{"compound": "LaYSbP", "space_group": "R3m", "method": "HISS", "remark": "without LO-TO splitting", "maximum zone-center phonon frequency (no LO-TO splitting) [cm⁻¹]": 239}